- Se5 V1 in Cmcm, orthorhombic, nanosheet, number of layers: 2: MS-B86bl (remark: doubtful: the k-mesh, or the interpolation on it, may be too coarse) DOS near E_F (about ±0.2 eV) 0.091 states/eV per atom
- (112̄0)-oriented Al3 Nb1 Ti2 surface in P3̄m1, trigonal, 9.0 Å thick film: DFT-LDA DOS near E_F (about ±0.2 eV) 0.895 states/eV per atom
- (100)-oriented Ca1 Ni1 O3 surface in I4/mcm, tetragonal, 7.6 Å thick film: DFT (PBEsol) DOS near E_F (about ±0.2 eV) 0.814 states/eV per atom, spin polarization around the Fermi energy -37.71 %, maximum atom-resolved spin moment 0.186 Bohr magnetons
- O6 Ru1 Te1 Tl1 in P312, trigonal: HISS DOS near E_F (about ±0.2 eV) 0.034 states/eV per atom, spin polarization around the Fermi energy -52.05 %, maximum atom-resolved spin moment 1.272 Bohr magnetons
- Dy1 Ni2 P2 in I4/mmm, tetragonal: OFR2 DOS near E_F (about ±0.2 eV) 0.794 states/eV per atom, spin polarization around the Fermi energy -50.99 %, maximum atom-resolved spin moment 4.534 Bohr magnetons
- (100)-oriented Ir2 Pt1 surface in I4/mmm, tetragonal, 6.8 Å thick film: HSE06 hybrid DFT DOS near E_F (about ±0.2 eV) 0.908 states/eV per atom
- (101̄0)-oriented C14 ZrV₂ surface, 13.4 Å thick film: HSE12s DOS near E_F (about ±0.2 eV) 1.170 states/eV per atom
- (001)-oriented Ag5 Pt7 surface in C2/m, monoclinic, 20.6 Å thick film: HSE06 hybrid DFT DOS near E_F (about ±0.2 eV) 0.435 states/eV per atom
- (110)-oriented Co1 Ru1 Ta1 Zn1 surface in F4̄3m, cubic, 16.9 Å thick film: BLYP DOS near E_F (about ±0.2 eV) 0.455 states/eV per atom
- (010)-oriented Ir5 Pt1 surface in Cmmm, orthorhombic, 5.8 Å thick film: DFT (PBEsol) DOS near E_F (about ±0.2 eV) 1.307 states/eV per atom
- Cu1 Pd2 Ta1 in I4/mmm, tetragonal: HSE06 hybrid DFT DOS near E_F (about ±0.2 eV) 0.389 states/eV per atom, Fermi-surface average of v_F 2.959 10⁵ m/s
- (101̄0)-oriented Pd1 Si2 Y3 Zn3 surface in P6̄2m, hexagonal, 17.6 Å thick film: DFT-LDA DOS near E_F (about ±0.2 eV) 0.482 states/eV per atom
- (010)-oriented Bi1 Hf1 O6 Sr2 surface in P2₁/c, monoclinic, 6.0 Å thick film: WC (remark: doubtful: a missing or small moment may come from starting with too little spin, or none) DOS near E_F (about ±0.2 eV) 0.395 states/eV per atom
- (101̄0)-oriented Bi1 Ca1 surface in P6₃/mmc, hexagonal, 4.2 Å thick film: r2SCAN meta-GGA (remark: doubtful) DOS near E_F (about ±0.2 eV) 0.273 states/eV per atom
- (010)-oriented Ca1 Pt1 Si1 surface in Pnma, orthorhombic, 4.3 Å thick film: HSE06 hybrid DFT DOS near E_F (about ±0.2 eV) 0.474 states/eV per atom
- Ba4Sr2Ca3 in C2/m: HSE06 hybrid DFT DOS near E_F (about ±0.2 eV) 1.318 states/eV per atom
- (001)-oriented Mo1 V10 surface in C2/m, monoclinic, 16.8 Å thick film: r2SCAN meta-GGA DOS near E_F (about ±0.2 eV) 1.450 states/eV per atom
- (001)-oriented Pt4 Ru5 surface in I4/mmm, tetragonal, 7.6 Å thick film: r2SCAN meta-GGA (remark: doubtful) DOS near E_F (about ±0.2 eV) 1.097 states/eV per atom
- Ga1 Ni2 Zr1, (110)-oriented slab, with a thickness of about 8 Å: HSE06 hybrid DFT DOS near E_F (about ±0.2 eV) 0.366 states/eV per atom
- (100)-oriented As2 Pd7 Sb2 Zn1 surface in I4/mmm, tetragonal, 8.0 Å thick film: r2SCAN meta-GGA DOS near E_F (about ±0.2 eV) 0.401 states/eV per atom
- Hf2Nb3C2N3 in C2/m, (100) surface, 4.6 Å film: HSE06 hybrid DFT DOS near E_F (about ±0.2 eV) 0.429 states/eV per atom
- vanadium tetraphosphide, (001)-oriented slab, with a thickness of about 8 Å: MGGAC DOS near E_F (about ±0.2 eV) 0.519 states/eV per atom
- chromium diarsenide in C2/m, monoclinic: OFR2 DOS near E_F (about ±0.2 eV) 0.437 states/eV per atom
- (100)-oriented Au2 Sc2 Zn3 surface in C2/m, monoclinic, 13.2 Å thick film: r2SCAN meta-GGA DOS near E_F (about ±0.2 eV) 0.575 states/eV per atom
- Al1 Co2 Zr2 in P4/mbm, tetragonal: r2SCAN+rVV10 DOS near E_F (about ±0.2 eV) 0.916 states/eV per atom
- (112̄0)-oriented Cu5 Ni1 Ru2 surface in P3m1, trigonal, 3.9 Å thick film: DFT (PBEsol) DOS near E_F (about ±0.2 eV) 0.947 states/eV per atom, spin polarization around the Fermi energy -21.01 %, maximum atom-resolved spin moment 0.597 Bohr magnetons
- (100)-oriented Ag1 Ti3 surface in P4/nmm, tetragonal, 5.7 Å thick film: HSE06 hybrid DFT (remark: doubtful: the cells may differ in a second way, such as a distortion that only some of them made, so their differences needn't come from the stated change) DOS near E_F (about ±0.2 eV) 0.642 states/eV per atom
- Ni2 Pt1, (010)-oriented slab, ~11 Å thick, outermost Ni replaced by Pd: WC DOS near E_F (about ±0.2 eV) 1.506 states/eV per atom, spin polarization around the Fermi energy -50.63 %, maximum atom-resolved spin moment 0.783 Bohr magnetons
- (0001)-oriented In3 Pt2 surface in P3̄m1, trigonal, 11.1 Å thick film: DFT (PBEsol) DOS near E_F (about ±0.2 eV) 0.336 states/eV per atom
- Mo1 Ta1 W1, (100)-oriented slab, ~13 Å thick, outermost Mo replaced by Nb: r2SCAN meta-GGA DOS near E_F (about ±0.2 eV) 0.676 states/eV per atom
- (110)-oriented Al1 Co1 Nb1 Ni1 surface in F4̄3m, cubic, 10.4 Å thick film: DFT-LDA DOS near E_F (about ±0.2 eV) 1.028 states/eV per atom, maximum atom-resolved spin moment 0.001 Bohr magnetons
- (100)-oriented B1 Ca1 Co2 P1 surface in I4mm, tetragonal, 7.2 Å thick film: r2SCAN meta-GGA DOS near E_F (about ±0.2 eV) 0.504 states/eV per atom